First-principles data

## sphalerite ZnTe
DFT-r2SCAN results
distance from Zn to Te (the 4 nearest Te): 2.65 Å
stretching force constant between Zn and Te (the 4 nearest Te): 3.4 eV/Å²